DFT results

Ga8Te3Se5, As substituting for Se (site 1 of 5) in a sheet, 6.67% As | HSE06 hybrid DFT (remark: doubtful) | conduction band minimum below the vacuum level 5.2 eV
(1 1 0) Pt₂ScSi surface in Cmcm, 3.4 Å thick | DFT-LDA (remark: doubtful) | DOS within ~0.2 eV of E_F 0.427 states/eV per atom